Crystal & Case & Method & Remark & Result \\
\hline
decomposition SiHI* → SiH* + I* over MnP-structured RhSi (011), Si termination, axes b < a < c & - & optB88-vdW//rev-vdW-DF2 & not checked against measurements & surface reaction energy ΔE, each adsorbate in its own cell 0.05 eV \\
AlN(0001), with NH2 on three in four of the top Al atoms and NH3 on the rest & Xe atom (no bond to the surface) of reacted XeF2 (split into Xe (with no bond to the surface), F (with no bond to the surface) and F (on Al)), coverage 1.00 per nm² & HSE06 ΔSCF on r2SCAN+rVV10 geometries & its lab check passed, but had no case like this; the slab has an unscreened polarization field; the slab's own field lowers the top's lines by roughly 0.55 eV against the substrate's; other products may be lower & Xe 3d5/2 core-electron binding energy (CEBE) from the adsorbate-free substrate's vacuum level on a scale anchored to one measured line 674.61 eV \\